| formula | symmetry | case | theory | n-type DOS effective mass m_d* at the HSE06 level [m_e] |
|---|---|---|---|---|
| SrGaGeH | P3m1 | - | HSE06 with spin-orbit coupling where it matters, at 300 K | 1.10 |
| Ga4GeSb2Te | I-4 | carriers: electrons | HSE06 with spin-orbit coupling where it matters, at 300 K | 0.06 |
| Ba6Y2Ga4O15 | P2/c | - | HSE06 with spin-orbit coupling where it matters, at 300 K | 0.45 |
| CuAlTe2 | I-42d | - | HSE06 with spin-orbit coupling where it matters, at 300 K | 1.01 |